First-principles data

Calculations on CaMgSn (Pnma) with LDA yield a density of states within about 0.4 eV of the Fermi level of 0.192 states/eV per atom.

Calculations on a Nb-on-Al substitution (Nb_Al) in cubic TiAl3 (1 out of 24) with PBEsol yield a density of states within about 0.4 eV of the Fermi level of 0.520 states/eV per atom.

With r2SCAN, we obtain for a Br-on-S substitution (Br_S) (next to 2 Cu and 2 Ge) in Cu2GeS3 (Imm2) (1 out of 15) a lattice constant a of 3.872 Å, a lattice constant b of 11.13 Å, a lattice constant c of 5.237 Å, a mean distance from the doped site to its 4 nearest neighbours of 2.709 Å and a change in volume per atom of 2.802 %.

Calculations on ZrNbGa (P4/nmm) with SevenNet-l3i5 (machine-learned potential) yield an energy of formation of -0.39 eV/atom.

Calculations on the (11-20) surface of InSn3 (P-6m2) (9.9 Å film) with PBEsol yield a calculated band gap of 0.00 eV.

Calculations on neutral Cu on the Al site (Cu_Al) in RhCuAl2 (Fm-3m) (32-site supercell) with r2SCAN+SOC yield a density of states within about 0.4 eV of the Fermi level of 0.354 states/eV per atom.

With HSE12s, we obtain for a TiNbSi4(1 0 0) slab (C2/m) (6.8 Å thick layer) a density of states within about 0.2 eV of the Fermi level of 0.421 states/eV per atom.

With HSE06, we obtain for an O-on-F substitution (O_F) in SrY2F8 (P4/mmm) (1 out of 24) a lattice constant a of 5.397 Å, a lattice constant c of 5.898 Å, a mean distance from the doped site to its 8 nearest neighbours of 2.570 Å and a change in volume per atom of 0.551 %.

With HSE06, we obtain for a (10-10) film of TaCrAlC (about 8 Å thick (on the ordered crystal's own axes), with Si for the outermost Al) (remark: doubtful) a work function of 4.40 eV.

With HSE06, we obtain for a neutral Se-on-Te antisite (site 1 of 2) in Zn8S3Se3Te2 (P3m1) (48-atom cell, from the pure elements) (remark: doubtful: it includes the strain energy of another functional's geometry) a defect formation energy of -0.87 eV.

Calculations on Pd5SnTe2 (I4/mmm) with rev-vdW-DF2 yield a density of states within about 0.2 eV of the Fermi level of 0.369 states/eV per atom.

With PBEsol, we obtain for Mg2SnSiP4 (I-4) (remark: doubtful) a mean electron mass of 0.60 m_e.

Calculations on an InBP2(11-20) slab (R3m) (5.4 Å thick layer) with r2SCAN yield a density of states within about 0.2 eV of the Fermi level of 0.240 states/eV per atom.

With LDA, we obtain for a Bi-on-Se substitution (Bi_Se) (4-fold site) in CaY2Se4 (P2/m) (1 out of 16) a calculated gap between filled and empty levels of 0.000 eV.

Calculations on Zr2Rh25 (I4/mmm) (intermediate pair configuration) with HSE06 yield a density of states within about 0.4 eV of the Fermi level of 0.880 states/eV per atom.

Calculations on a neutral Mg-site vacancy (V_Mg) in Mg2IrSi2 (P4/mbm) (40-site supercell) with LDA yield a density of states within about 0.4 eV of the Fermi level of 0.247 states/eV per atom.

Calculations on the (10-10) surface of CaLa2Te3 (P-3m1) (7.8 Å film) with r2SCAN+SOC yield a surface energy of 1.00 J/m2.

Calculations on an Y-on-Sc substitution (Y_Sc) in double perovskite Ca2ScOsO6 (1 out of 4) with PBEsol (remark: not the ground state) yield a calculated gap between filled and empty levels of 0.000 eV.

With r2SCAN+D3(BJ), we obtain for Hf5S7Se3 (Cm) a volume of 23.3 Å³/atom.

With r2SCAN+rVV10, we obtain for a Pd2Al(1 0 1) slab (I4/mmm) (14.1 Å thick layer) a work function of 4.47 eV.

With PBEsol, we obtain for a S-on-F substitution (S_F) (site 1 of 3) in BaBOF3 (P21/c) (1 out of 24) (remark: doubtful: the cell isn't fully relaxed) a substitution energy of 5.87 eV.

With rVV10, we obtain for HfNbS2Te2 (P2/m) a bulk modulus of 36 GPa.

With HSE06, we obtain for an In-on-Si substitution (In_Si) in HfSiO4 (I41/amd) (1 out of 8) (remark: doubtful: the k-mesh, or the interpolation on it, may be too coarse) a net spin moment of the cell of 0.254 μB and a largest spin moment on one atom of 0.019 μB.

With PBEsol+DMFT, we obtain for a MnPt2Al4(0001) slab (R-3m) (13.5 Å thick layer) a largest lasting moment of a d shell in the paramagnet of 2.323 μB and a largest instantaneous moment of a d shell of 2.772 μB.

Calculations on Hf2CrB6 (P6/mmm) with PBEsol yield a lowest optical phonon at the zone centre (negative if imaginary) of 191.8 cm⁻¹.

Calculations on Ti4MoRh11 (Amm2) (near configuration) with r2SCAN yield a density of states within about 0.4 eV of the Fermi level of 0.780 states/eV per atom and an interaction energy of the pair (negative for attraction) of 0.113 eV.

Calculations on TiNbRh6In4 (I4/mmm) with r2SCAN yield a density of states within about 0.4 eV of the Fermi level of 0.669 states/eV per atom, a shear modulus (Hill average) of 42.61 GPa, a Young's modulus (Hill average) of 118.1 GPa, an energy of mixing from TiRh3In2 and NbRh3In2 in the P4/mmm structure of 16.73 meV/atom, a Poisson's ratio (Hill average) of 0.386 and a longitudinal speed of sound in a polycrystal of 4.709 km/s.

Calculations on a Pb-on-In substitution (Pb_In) (6-fold site) in inverse spinel MgIn2O4 (Imma) (1 out of 8) with r2SCAN+rVV10 (remark: doubtful: it includes the strain energy of another functional's geometry) yield a substitution energy of 2.72 eV.

With PBEsol, we obtain for Tb2B2C3 (Cmmm) an energy of formation of -0.41 eV/atom.

Calculations on a neutral Sb vacancy (3-fold site) in a sheet of Sb2S3 (30-atom cell) with r2SCAN (remark: doubtful) yield an electron affinity of 5.27 eV.

Calculations on a Ta3W2Ru(1 1 0) slab (P4/mmm) (9.0 Å thick layer) with vdW-DF2 yield a work function of 4.94 eV.

Calculations on Bi2STeI2 (Pm) with r2SCAN+D3(BJ) yield a volume of 36.9 Å³/atom.